h-ZrRuP (space group P-62m)
functional: MACE-MPA-0 (machine-learned potential)
formation energy: -1.1 eV per atom

WCu2S2Se2, two-dimensional (2D) nanosheet, in-plane ε_xx = ε_yy = -1.6%
functional: HSEsol
remark: doubtful
electron affinity: 4.1 eV